{"formula": "TaMnCa₂O₆", "sg": "P-1", "xc": "r²SCAN+U", "density-of-states mass of conduction electrons [m_0]": 4.0, "effective density of states at the conduction band edge at 300 K [cm⁻³]": 2e+20, "energy offset of the next same-spin conduction band [eV]": 0.20, "m_h* [m_0]": 6.4, "hole density-of-states effective mass [m_0]": 8.4, "N_v at 300 K [cm⁻³]": 6.1e+20}
{"formula": "WHoB₄", "sg": "Pbam", "xc": "r2SCAN meta-GGA", "mean Ho Bader volume [Å^3]": 13.4, "mean W Bader volume [Å^3]": 13.6, "mean B Bader volume [Å^3]": 9.0}
{"formula": "BaAu2", "sg": "P6/mmm", "xc": "r2SCAN meta-GGA", "reflectance at 450 nm [%]": 35, "reflectance at 550 nm [%]": 48, "reflectance at 633 nm [%]": 47, "reflectance at 650 nm [%]": 46}
{"formula": "RuCoTaMg", "sg": "F-43m", "xc": "r2SCAN meta-GGA", "Ta 5d partial density of states at the Fermi level per eV per Ta atom": 0.18, "Co 3d partial density of states at the Fermi level per eV per Co atom": 0.20, "Ru 4d partial density of states at the Fermi level per eV per Ru atom": 0.13}
{"formula": "Sn₂In₂Ag₇Mg", "sg": "I4/mmm", "xc": "r2SCAN meta-GGA", "C_abs/V of a small sphere in water (400–700 nm) [μm²/μm³]": 10, "C_abs/V of a small sphere in water (700–1350 nm) [μm²/μm³]": 1.8}
{"formula": "CaBa₃P₂Cl₂", "sg": "Cm", "xc": "r²SCAN+rVV10", "electron effective mass at 20° from the normal to the ab plane [m_0]": 0.57, "m_e* perpendicular to that axis [m_0]": 0.47}
{"formula": "NbPrNaKO₅", "sg": "P4/nmm", "xc": "r2SCAN meta-GGA", "absolute value of the nuclear quadrupole coupling constant of sodium [MHz]": 1.71, "highest-frequency Na NQR line [MHz]": 0.855, "principal EFG component V_zz at the Nb site [×10²¹ V/m²]": 9.65, "quadrupole asymmetry parameter for niobium": 0.00, "absolute value of the nuclear quadrupole coupling constant of niobium [MHz]": 74.7, "highest-frequency Nb NQR line [MHz]": 12.4}
{"formula": "C₃₀H₂₂Cl₂N₂O₄Pt", "sg": "P-1", "xc": "r²SCAN+rVV10", "NN N–H separation [Å]": 1.02, "NN H–C separation [Å]": 1.08, "NN C–O separation [Å]": 1.24, "d_NN(C–C) [Å]": 1.37, "NN N–Pt separation [Å]": 2.07, "NN Pt–Cl separation [Å]": 2.30}
{"formula": "Mn₃MoV₄", "sg": "P4/mmm", "xc": "r2SCAN meta-GGA", "mean atomic volume [Å^3/atom]": 13.6}
{"formula": "Mn₂Ba₂S₅", "sg": "C2/m", "xc": "r2SCAN meta-GGA", "band-gap shift per unit pressure [meV/GPa]": 23.7, "calculated band-gap deformation potential dE_g/d ln V [eV]": -1.12, "calculated logarithmic volume derivative of the minimum direct bandgap [eV]": -1.71, "logarithmic volume derivative of the magnetic moment": 0.32, "bulk modulus B [GPa]": 47.4}
{"formula": "PtNi₄V", "sg": "P2₁/m", "xc": "r2SCAN meta-GGA", "NN V–Ni separation [Å]": 2.47, "d_NN(Ni–Ni) [Å]": 2.48, "NN Ni–Pt separation [Å]": 2.53}
{"formula": "Al₃Co₂₀B₆", "sg": "Fm-3m", "xc": "r2SCAN meta-GGA", "NN Co–B separation [Å]": 2.05, "NN Co–Al separation [Å]": 2.39}
{"formula": "CoHf₂", "sg": "Pnma", "xc": "r2SCAN meta-GGA", "hafnium 5d occupation number per atom": 3.1, "centre of gravity of the occupied Hf 5d states with respect to the Fermi energy [eV]": -2.13, "cobalt 3d occupation number per atom": 7.9, "centre of gravity of the occupied Co 3d states with respect to the Fermi energy [eV]": -1.93}
{"formula": "Ru₂CaSiP", "sg": "I4mm", "xc": "r2SCAN meta-GGA", "average Bader charge of Ca [e]": 1.41, "average Bader charge of Ru [e]": -0.63, "average Bader charge of Si [e]": 0.48, "average Bader charge of P [e]": -0.63}
{"formula": "Ce3AmZr4O14", "sg": "R-3m", "xc": "r²SCAN+U", "m_e* (∥ ab) [m_0]": 12}
{"formula": "Sn₂Ni₂Sr₂N", "sg": "C2/m", "xc": "r2SCAN meta-GGA", "mean Sr Bader volume [Å^3]": 19.6, "mean Ni Bader volume [Å^3]": 18.0, "mean Sn Bader volume [Å^3]": 30.9, "mean N Bader volume [Å^3]": 14.6}
{"formula": "TaNbPd6", "sg": "Pmm2", "xc": "r2SCAN meta-GGA", "unscreened Drude plasma frequency ħω_p [eV]": 3.84, "lowest principal unscreened plasma frequency [eV]": 3.16, "lowest plasmon frequency [eV]": 9.57, "α_s (opaque sample) [%]": 44, "visible light transmittance of a 10 nm film [%]": 15, "width of the photon-energy range with hyperbolic dispersion [eV]": 0.00}
{"formula": "Au₄AtCl₃", "sg": "Cmm2", "xc": "HSE06 hybrid DFT", "calculated energy band gap [eV]": 2.09}
{"formula": "Ga₂RuY₂", "sg": "C2/m", "xc": "r2SCAN meta-GGA", "ε′(633 nm)": -2.3, "ε_2 at 633 nm": 16}
{"formula": "InNi₄Tm", "sg": "F-43m", "xc": "r2SCAN meta-GGA", "Drude plasma frequency [eV]": 3.50, "r.m.s. Fermi speed [×10⁵ m/s]": 2.98, "electrical resistivity times electron MFP [×10⁻¹⁶ Ω m²]": 12.5}
{"formula": "Na2TlTiCl6", "sg": "P1", "xc": "r²SCAN+U+rVV10", "effective mass m_n* for electrons 21° away from [01−1] [m_0]": 9.5, "effective mass m_n* for electrons 25° away from [111] [m_0]": 15, "effective mass m_n* for electrons 7° away from [1−10] [m_0]": 20}
{"formula": "LaIrGa5", "sg": "P4/mmm", "xc": "r2SCAN meta-GGA", "CIELAB lightness": 78, "CIE a*": 4, "yellowness (b*)": -1, "C*": 4}
{"formula": "RhCoTi₂", "sg": "P4/mmm", "xc": "r2SCAN meta-GGA", "reflectance at 450 nm [%]": 54, "reflectance at 550 nm [%]": 48, "reflectance at 633 nm [%]": 47, "reflectance at 650 nm [%]": 46}
{"formula": "Mg14NiMnO16", "sg": "P4/mmm", "xc": "r²SCAN+U", "nickel 3d occupation number per atom": 8.2, "DOS-weighted average of E − E_VBM over occupied Ni 3d states [eV]": -4.05, "manganese 3d occupation number per atom": 5.2, "DOS-weighted average of E − E_VBM over occupied Mn 3d states [eV]": -2.58, "oxygen 2p occupation number per atom": 5.5, "DOS-weighted average of E − E_VBM over occupied O 2p states [eV]": -3.97}